Simulation summary

formula, system, method, remark, result
gas-phase dissociative electron attachment e⁻ + MoMeCl → MoCl + CH3⁻, -, B2GP-PLYP-D3(BJ)//ωB97X-D3(BJ), not checked against measurements, thermochemical threshold energy at 0 K 2.37 eV
dissociative attachment process e + MoO2HCl → H + MoO2Cl⁻ in the gas phase, -, B2GP-PLYP-D3(BJ)//ωB97X-D3(BJ), not checked against measurements; a ground state's spin is unsure, thermochemical threshold energy at 0 K 0.70 eV
"the aqueous conversion of [CrCl2(OH)3(H2O)]²⁻ (octahedral, quartet) to [CrCl2(OH)3]²⁻ (square pyramidal, quartet)", balanced by liquid water, r2SCAN-D4/SMD//B3LYP-D4 with no outer waters, not checked against measurements, standard Gibbs energy change at 25 °C 14.9 kJ/mol
gaseous Zr(MeCp)Me, name: methyl(methylcyclopentadienyl)zirconium, B2GP-PLYP-D3(BJ)//ωB97X-D3(BJ), not checked against measurements, vertical ionization energy 5.83 eV; adiabatic ionization energy 5.64 eV; vertical electron affinity 0.30 eV
the gas-phase reaction P(NEt2)3 → P(NHEt)(NEt2)2 + C2H4, -, transition-state theory on ωB97M-V//PBE0-D3(BJ), not checked against measurements, log10 of the high-pressure rate constant in s⁻¹ (200 °C) -18.6; log10 of the high-pressure rate constant in s⁻¹ (300 °C) -13.0; log10 of the high-pressure rate constant in s⁻¹ (400 °C) -9.0
dissociative attachment process e + C6F12O → F + CF3CF2C(O)C(CF3)2⁻ in the gas phase, parent molecule: perfluoro(2-methyl-3-pentanone), ωB97M-V//ωB97X-D3(BJ), not checked against measurements, thermochemical threshold energy at 0 K 0.24 eV
F-43m GaAs containing 6.9×10²⁰ cm⁻³ of Te_As defects (3.12% of As sites), "periodic array of neutral dopants, at the undoped r2SCAN lattice, no spin-orbit coupling", r2SCAN, not checked against measurements, number of free electrons per dopant 1
orthorhombic antipolar polymorph of Hf0.5Zr0.5O2 with Pbca symmetry, "stress-free, one quasi-random Hf16Zr16O64 cell", r2SCAN+rVV10, not checked against measurements, energy relative to the polar Pca21 phase -16.8 meV per formula unit
Tc + Sn system (two neutral atoms in free space), "lowest electronic state found, classical scattering by the repulsive part of the potential, Sn striking Tc at rest, by laboratory energy", scalar-relativistic r2SCAN, not checked against measurements, nuclear stopping cross section (at 221 eV) 582 eV Å²; nuclear stopping cross section (at 664 eV) 1110 eV Å²; nuclear stopping cross section (at 2212 eV) 2060 eV Å²; nuclear stopping cross section (at 6637 eV) 3380 eV Å²
polar orthorhombic (Pca21) Hf0.5Zr0.5O2 with La on 6.25% of the cation sites and compensating vacancies on 1.56% of the O sites, "(111) film at -3% biaxial strain, one quasi-random Hf15Zr15La2O63 cell, single domain, axis 1 the long one and 3 along the polarization as counted from fluorite", r2SCAN, not checked against measurements, elastic constant C11 384 GPa; elastic constant C22 386 GPa; elastic constant C33 394 GPa; elastic constant C23 137 GPa; elastic constant C13 135 GPa; elastic constant C12 160 GPa
otherwise bare Ge(001)-(2×1), "reaction C2H5* → H* + C2H4(g) (β-hydride elimination; the group's β H atom goes to a surface Ge atom that is two bonds from its site) at the two atoms of one dimer (Ge-C2H5 and Ge-H), 2.56 nm² cell", r2SCAN+rVV10, -, length of the new H-Ge bond in the product 1.55 Å
an O vacancy near the interface of orthorhombic Hf0.5Zr0.5O2(100) on amorphous SiO2, "3.0 Å into the amorphous SiO2 from interface 1, at a site bonded to 2 Si", TASK, one site in one model; the same calculation in HSE06 missed its lab check, effective correlation energy U (charge +1) 0.09 eV
"TiO2:Ba,Ta (rutile, 1 Ba_Ti + 2 Ta_Ti in 16 f.u.)", "lowest arrangement found, stress-free, space group P1, the ideal rutile cell's axes a ≤ b, single domain at 0 K and fixed strain", PBEsol, "the same calculation in r2SCAN+rVV10 missed its lab check; the rutile cell is partly reconstructed; the rutile cell can't hold a distortion that may lower it; the cell is polar, so this may be a frozen ferroelectric's response; undoped rutile TiO2 comes out much too soft", mean static permittivity 135; static permittivity along a 116; static permittivity along b 125; static permittivity along c 163
"YCp3 adsorbed on hydroxylated α-Al2O3(0001), with 15.3 bridging OH per nm²", "coverage 0.73 per nm², intact", r2SCAN+rVV10, not checked against measurements, adsorption energy (negative if bound) -0.93 eV
non-crystalline Si3N4 with 4.3 surface NH2 and 4.3 surface NH per square nanometer, "reaction N-H* + Ru(EtCp)(dmpd) → N-Ru(EtCp)* + Hdmpd (Ru(EtCp)(dmpd) = (2,4-dimethylpentadienyl)(ethylcyclopentadienyl)ruthenium) at a full inhibitor layer of butanal (bound by butanal → C4H8O*; 0.9 per nm²), 1.16 nm² cell", rev-vdW-DF2//r2SCAN+rVV10, "not checked against measurements; crowded by its periodic images; from a constrained structure, not a true saddle; its edge-sharing tetrahedra may be unusually reactive; one patch of a glass that a learned potential made; the slab has a lower form", activation barrier (from the adsorbed state) 1.51 eV
amorphous 3:1:1 indium-gallium-zinc oxide, "In atom (neighbours O at 2.09, 2.10, 2.19, 2.22, 2.32 and 2.62 Å; nearest metal Zn at 2.98 Å; 3.04 Å from the defect) at interstitial H (charge +1; as a hydroxyl; nearest metals In at 2.6 Å, In at 2.6 Å, In at 3.0 Å, Ga at 3.2 Å and In at 3.8 Å)", r2SCAN, "such values missed their lab check, which had only other elements; a learned potential made the glass", quadrupole coupling C_Q of ¹¹⁵In 295 MHz; field-gradient asymmetry η 0.57